{"formula": "initially unpassivated NiAl(110) with hydrogen adsorbed to an areal density of 4.3 atoms/nm²", "case": "removal of one surface atom as AlH3(g), 0.92 nm² slab cell", "xc": "rev-vdW-DF2//r²SCAN+rVV10", "remark": "not checked against measurements; an upper bound", "removal energy (at the easiest site found, with any ligands taken from the surface) [eV]": 4.63}